{"formula": "2H-tungsten diselenide", "case": "Sc atom occupying a W lattice site (Sc_W)", "xc": "r2SCAN+rVV10", "remark": "this charge state isn't settled", "shortest Sc–Se bond length, q = 0 [Å]": 2.59, "displacement of Sc from the lattice site in charge state 0 [Å]": 0.01}